DFT results

Calculations on diffusion of the Al vacancy along the coincidence interface of NiAl(110) with O-terminated α-quartz SiO2(0001) (domain-matched at 15:8 surface unit cells, 30° twist, SiO<sub>2</sub> carrying strains of 2.9% and 0.8%) with r2SCAN (remark: this method missed its lab check; an idealized interface) yield a segregation energy from the same defect in bulk NiAl (negative if bound) of -1.34 eV. With PBEsol, we obtain for diffusion of the pair of substitutional Ta and a vacancy on Ni sites along the Σ3 (111)[1-10] symmetric tilt grain boundary in CsCl-type NiAl (remark: not checked against measurements; the defect's lowest form includes an antisite, and might come apart) a segregation energy from the same defect in bulk NiAl (negative if bound) of -1.50 eV.